Calculated properties

HfZr4TiN6 in Pm, no. 6
functional: HSE
density of states within about 0.4 eV of the Fermi level: 0.294 states/eV per atom

La6P5S in C2/m, no. 12, point defect Y_La (site 2 of 2), 1 in every 18 substituted
functional: HISS
density of states within about 0.4 eV of the Fermi level: 0.162 states/eV per atom

Hf5Te4 in I4/m, Sb substituting for Hf (12-fold site), 1 in 15
functional: r2SCAN+SOC
density of states within about 0.4 eV of the Fermi level: 0.508 states/eV per atom

Ca2Pd3Zn in R-3m, no. 166, neutral point defect Pd_Zn, supercell size: 24 atoms
functional: LDA
density of states within about 0.4 eV of the Fermi level: 0.366 states/eV per atom

PtNi6AgAl8 in Cmmm, no. 65
functional: HSE
density of states within about 0.4 eV of the Fermi level: 0.289 states/eV per atom

Fe6Pt5Ni in Immm, neutral Fe vacancy (next to 4 Fe, 2 Ni and 6 Pt), 36-atom cell
functional: BEEF-vdW
density of states within about 0.4 eV of the Fermi level: 0.786 states/eV per atom
spin polarisation near the Fermi level: -41.32 %
net spin moment of the cell: 55.45 μB
largest spin moment on one atom: 2.933 μB

YTi2Rh2 in I4/mmm, no. 139, neutral point defect Ti_Rh, supercell size: 25 atoms
functional: HSE12
density of states within about 0.4 eV of the Fermi level: 0.658 states/eV per atom

scandium monotelluride (ScTe) in P63/mmc, no. 194
functional: r²SCAN
density of states within about 0.4 eV of the Fermi level: 0.654 states/eV per atom

Ta2CrS5Se in Cm, P substituting for Se, 1 in 4
functional: rVV10
remark: doubtful
density of states within about 0.4 eV of the Fermi level: 0.418 states/eV per atom
spin polarisation near the Fermi level: -33.00 %
net spin moment of the cell: 2.992 μB
largest spin moment on one atom: 1.871 μB

Ta2W3S5Se5 in Cm, Te substituting for Se (site 1 of 5), 1 in 15
functional: r2SCAN+SOC
density of states within about 0.4 eV of the Fermi level: 0.232 states/eV per atom

ScZrCoGe2 in C2/m, no. 12
functional: r2SCAN+rVV10
density of states within about 0.4 eV of the Fermi level: 0.556 states/eV per atom

MgTi2O4 in R3m, no. 160
functional: HSEsol
density of states within about 0.4 eV of the Fermi level: 0.276 states/eV per atom

Hf4SnC2Se in P-6m2, S substituting for Se, 1 in 4
functional: HSE
density of states within about 0.4 eV of the Fermi level: 0.251 states/eV per atom

SnSi2Ge3 in P21, neutral Sn-on-Ge antisite (next to 1 Si and 3 Sn), 24-atom cell
functional: GGA-PBEsol
density of states within about 0.4 eV of the Fermi level: 0.142 states/eV per atom

Zr3MoSi2 in Pmc21, no. 26, neutral point defect V_Si (9-fold site), supercell size: 24 atoms
functional: HSE
density of states within about 0.4 eV of the Fermi level: 0.610 states/eV per atom

Fe2Co2PtNi in P3m1, no. 156, neutral point defect Ni_Co (11-fold site), supercell size: 36 atoms
functional: r²SCAN
density of states within about 0.4 eV of the Fermi level: 0.555 states/eV per atom
spin polarisation near the Fermi level: -55.09 %
net spin moment of the cell: 62.22 μB
largest spin moment on one atom: 3.141 μB

Sc4Pt3Ag in R-3m, no. 166, point defect Ta_Sc (8-fold site), 1 in every 16 substituted
functional: HSE
density of states within about 0.4 eV of the Fermi level: 0.500 states/eV per atom

CaPd2Au4 in I4/mmm, no. 139, point defect Zn_Pd, 1 in every 8 substituted
functional: HSE
density of states within about 0.4 eV of the Fermi level: 0.233 states/eV per atom

BaAuP in P63/mmc, no. 194, point defect Sn_P, 5.56% Sn doping
functional: r²SCAN
density of states within about 0.4 eV of the Fermi level: 0.140 states/eV per atom

Hf3TaS2TeSe5 in Pm, no. 6
functional: HSE06+D3(BJ)
density of states within about 0.4 eV of the Fermi level: 0.237 states/eV per atom
energy of mixing from Hf3TaS2Se6 and Hf3TaS2Te6 in the P2/m structure: 12.65 meV/atom

YIrZn in P31m
functional: r²SCAN
density of states within about 0.4 eV of the Fermi level: 0.448 states/eV per atom

MgTiNi4 in F-43m, no. 216, point defect Au_Ni, 1 in every 16 substituted
functional: optB88-vdW
density of states within about 0.4 eV of the Fermi level: 0.866 states/eV per atom

bcc gold, point defect Sn_Au, 1 in every 54 substituted
functional: GGA-PBEsol
density of states within about 0.4 eV of the Fermi level: 0.306 states/eV per atom

TiCuAl3 in P3m1, no. 156
functional: r²SCAN
density of states within about 0.4 eV of the Fermi level: 0.546 states/eV per atom

CuTiGe in Pnma, As substituting for Ge, 12.5% As
functional: HSE
density of states within about 0.4 eV of the Fermi level: 0.447 states/eV per atom

Zr3Ti4NiSi8 in Pm, no. 6, neutral point defect V_Ti (7-fold site), supercell size: 32 atoms
functional: LDA
density of states within about 0.4 eV of the Fermi level: 0.545 states/eV per atom

Ti3MoC3N in R3m, no. 160, point defect F_C (site 1 of 3), 1 in every 12 substituted
functional: r²SCAN
density of states within about 0.4 eV of the Fermi level: 0.350 states/eV per atom

Ti3B4 in C2/m
functional: HSE
density of states within about 0.4 eV of the Fermi level: 0.248 states/eV per atom

Nb2W3Mo2 in R-3m, no. 166, neutral point defect W_Mo, supercell size: 28 atoms
functional: GGA-PBEsol
density of states within about 0.4 eV of the Fermi level: 0.462 states/eV per atom

NbW3S6Se2 in Imm2, no. 44, neutral point defect V_S (next to 1 Nb and 2 W), supercell size: 24 atoms
functional: r2SCAN+D3(BJ)
density of states within about 0.4 eV of the Fermi level: 0.250 states/eV per atom

Sc3RuPt2 in P4/mmm, no. 123, neutral point defect V_Pt, supercell size: 24 atoms
functional: LDA
density of states within about 0.4 eV of the Fermi level: 0.522 states/eV per atom

BaHf3N4 in P63/mmc, no. 194, point defect Cl_N (3-fold site), 1 in every 24 substituted
functional: HSE
density of states within about 0.4 eV of the Fermi level: 0.231 states/eV per atom